{"compound": "Ba3SrNb2O9", "space_group": "P-3m1", "system": "-4.5% biaxial strain in the (10-10) plane, other dimensions held", "method": "r²SCAN", "energy relative to the unstrained cell [meV/atom]": 54.04, "mean in-plane stress, positive in tension [GPa]": -14.29}
{"compound": "AlB4N5", "space_group": "I-4m2", "system": "-2.25% biaxial strain in the (001) plane, other dimensions held", "method": "TPSS", "energy relative to the unstrained cell [meV/atom]": 18.24, "mean in-plane stress, positive in tension [GPa]": -19.68}
{"compound": "La2Mn2O3Te2", "space_group": "I4/mmm", "system": "-2.4% biaxial strain in the (100) plane", "method": "GGA-PBEsol", "energy relative to the unstrained cell [meV/atom]": 9.120, "mean in-plane stress, positive in tension [GPa]": -3.350}
{"compound": "gamma-Si3N4", "space_group": "Fd-3m", "system": "+1% biaxial strain in the (111) plane", "method": "non-SCC DFTB (tight binding)", "energy relative to the unstrained cell [meV/atom]": 2.414, "mean in-plane stress, positive in tension [GPa]": 4.111}
{"compound": "W2Mo2S7Se", "space_group": "P3m1", "system": "-0.75% biaxial strain in the (0001) plane", "method": "r2SCAN+D3(BJ)", "energy relative to the unstrained cell [meV/atom]": 1.904, "mean in-plane stress, positive in tension [GPa]": -2.258}
{"compound": "LiCuSc₂Se₄", "space_group": "#121", "system": "+3.6% shear deformation between [100] and [001]", "method": "vdW-DF2", "energy relative to the unstrained cell [meV/atom]": 1.631, "shear stress [GPa]": 0.540}
{"compound": "In₂S₃", "space_group": "#12", "system": "+3% biaxial strain in (001), no Poisson relaxation", "method": "r²SCAN", "energy relative to the unstrained cell [meV/atom]": 14.89, "mean in-plane stress, positive in tension [GPa]": 3.136}
{"compound": "CsLiGeF₆", "space_group": "#149", "system": "+3% biaxial strain in (0001), no Poisson relaxation", "method": "optB88-vdW", "energy relative to the unstrained cell [meV/atom]": 6.348, "mean in-plane stress, positive in tension [GPa]": 1.855}
{"compound": "BeZnSe₂", "space_group": "#156", "system": "uniaxially strained by -3% along [0001]", "method": "PET-MAD-S 1.6 (machine-learned potential)", "energy relative to the unstrained cell [meV/atom]": 8.150, "uniaxial stress, positive in tension [GPa]": -4.366}
{"compound": "Cs2MgH4", "space_group": "I4/mmm", "system": "-1.2% biaxial strain in the (100) plane", "method": "r²SCAN", "energy relative to the unstrained cell [meV/atom]": 0.639, "mean in-plane stress, positive in tension [GPa]": -0.451}
{"compound": "wurtzite BeTe", "space_group": "#186", "system": "under biaxial strain of +1.5% in the (112̄0) plane", "method": "vdW-DF3-opt1", "energy relative to the unstrained cell [meV/atom]": 3.901, "mean in-plane stress, positive in tension [GPa]": 1.990}
{"compound": "ordered Al₀.₅Ga₀.₅N", "space_group": "#160", "system": "+1.6% biaxial strain in (0001), no Poisson relaxation", "method": "DFT-LDA", "energy relative to the unstrained cell [meV/atom]": 8.188, "mean in-plane stress, positive in tension [GPa]": 7.914}
{"compound": "γ-GaSe", "space_group": "R3m", "system": "-2% uniaxial strain along [1-100]", "method": "DFT-LDA", "energy relative to the unstrained cell [meV/atom]": 2.843, "uniaxial stress, positive in tension [GPa]": -1.877}
{"compound": "In₃NAs₂", "space_group": "#156", "system": "under uniaxial strain of +3% in the [0001] direction, other dimensions fixed", "method": "SevenNet-0 (machine-learned potential)", "energy relative to the unstrained cell [meV/atom]": 5.265, "uniaxial stress, positive in tension [GPa]": 2.272}
{"compound": "Rb₂PdAsP", "space_group": "#11", "system": "under biaxial strain of +2.4% in the (001) plane", "method": "PET-MAD-S 1.6 (machine-learned potential)", "energy relative to the unstrained cell [meV/atom]": 2.435, "mean in-plane stress, positive in tension [GPa]": 0.505}
{"compound": "Ta₄N₃", "space_group": "#139", "system": "uniaxially strained by +1.6% along [001]", "method": "PET-OMat-S (machine-learned potential)", "energy relative to the unstrained cell [meV/atom]": 4.635, "uniaxial stress, positive in tension [GPa]": 7.688}
{"compound": "ordered AlP₀.₂₅As₀.₇₅", "space_group": "#115", "system": "under biaxial strain of +2% in the (001) plane", "method": "PET-MAD-S 1.6+D3(BJ) (machine-learned potential)", "energy relative to the unstrained cell [meV/atom]": 5.818, "mean in-plane stress, positive in tension [GPa]": 2.085}
{"compound": "GeSiN₂O", "space_group": "#8", "system": "+1.5% biaxial strain in (001), no Poisson relaxation", "method": "PET-MAD-S 1.6 (machine-learned potential)", "energy relative to the unstrained cell [meV/atom]": 5.382, "mean in-plane stress, positive in tension [GPa]": 4.465}
{"compound": "KSrCO3F", "space_group": "P-6m2", "system": "-1% biaxial strain in the (0001) plane", "method": "AM05", "energy relative to the unstrained cell [meV/atom]": 1.477, "mean in-plane stress, positive in tension [GPa]": -1.170}
{"compound": "ZrS2", "space_group": "R-3m", "system": "+3% biaxial strain in the (0001) plane", "method": "MACE-MPA-0+D3(BJ) (machine-learned potential)", "energy relative to the unstrained cell [meV/atom]": 18.82, "mean in-plane stress, positive in tension [GPa]": 4.081}
{"compound": "Na₂ZnSiS₂Se₂", "space_group": "#42", "system": "under biaxial strain of +2.4% in the (010) plane", "method": "DFT-LDA", "energy relative to the unstrained cell [meV/atom]": 8.115, "mean in-plane stress, positive in tension [GPa]": 2.265}
{"compound": "Ag₃SO₄F", "space_group": "#215", "system": "under uniaxial strain of -3% in the [110] direction, other dimensions fixed", "method": "r²SCAN", "energy relative to the unstrained cell [meV/atom]": 3.596, "uniaxial stress, positive in tension [GPa]": -2.896}
{"compound": "Al2S2IBr", "space_group": "Cm", "system": "+2.4% shear strain between [010] and [100]", "method": "PET-OMat-S+D3(BJ) (machine-learned potential)", "energy relative to the unstrained cell [meV/atom]": 0.458, "shear stress [GPa]": 0.220}
{"compound": "Ta₂Co", "space_group": "#140", "system": "+2% biaxial strain in (110), no Poisson relaxation", "method": "HSE", "energy relative to the unstrained cell [meV/atom]": 18.34, "mean in-plane stress, positive in tension [GPa]": 9.129}